[MACE-MPA-0 (machine-learned potential)] cubic BaZrO3 in Pm-3m, +2% uniaxial strain along [111], other dimensions held: strain energy = 4.645 meV/atom, applied uniaxial stress (σ > 0 for tension) = 4.733 GPa
[PET-OMat-S+D3(BJ) (machine-learned potential)] Ga2InN6Sc3 in P3m1, -1.2% (0001) biaxial strain: strain energy = 4.610 meV/atom, mean in-plane normal stress in the tension-positive convention = -5.758 GPa
[MACE-MPA-0+D3(BJ) (machine-learned potential)] CrIn2O6 in P-31m, uniaxial [0001] strain of +1.5%: strain energy = 1.204 meV/atom, applied uniaxial stress (σ > 0 for tension) = 2.194 GPa
[GGA-PBE] InGa3N4 in Cm, -3% biaxial strain in the (100) plane: strain energy = 25.38 meV/atom, mean in-plane normal stress in the tension-positive convention = -10.98 GPa
[PET-OMAD-S (machine-learned potential)] tetragonal LaOCl in P4/nmm, +1.5% biaxial strain in the (100) plane: strain energy = 3.660 meV/atom, mean in-plane normal stress in the tension-positive convention = 1.818 GPa
[PET-OMat-S (machine-learned potential)] Co2MnPd2 in R3m, +2.4% (0001) biaxial strain: strain energy = 11.68 meV/atom, mean in-plane normal stress in the tension-positive convention = 5.715 GPa
[Stillinger-Weber (force field)] MoSeTe, freestanding sheet, in-plane uniaxial ε = +2.4%, ⊥ shortest lattice translation: strain energy = 5.433 meV/atom, uniaxial stress (tension positive) = 2.108 N/m
[CHGNet 0.3.0+D3(BJ) (machine-learned potential)] Al4InN6Sc in Cm, +1.5% (001) biaxial strain: strain energy = 4.191 meV/atom, mean in-plane normal stress in the tension-positive convention = 3.650 GPa
[PET-OMAD-S (machine-learned potential)] WMoO6 in P4mm, -1% biaxial strain in the (001) plane: strain energy = 3.354 meV/atom, mean in-plane normal stress in the tension-positive convention = -3.810 GPa
[PET-MAD-S 1.6 (machine-learned potential)] TiW3 in P2/m, uniaxial [001] strain of +1.5%: strain energy = 2.674 meV/atom, applied uniaxial stress (σ > 0 for tension) = 3.593 GPa
[PET-OMat-S (machine-learned potential)] Co3Fe2Pt3 in P4mm, uniaxial [100] strain of -1%: strain energy = 0.594 meV/atom, applied uniaxial stress (σ > 0 for tension) = -1.471 GPa
[PBE+D3(BJ)] 1T-SnSe2 in P-3m1, +0.75% uniaxial strain along [11-20]: strain energy = 0.386 meV/atom, applied uniaxial stress (σ > 0 for tension) = 0.644 GPa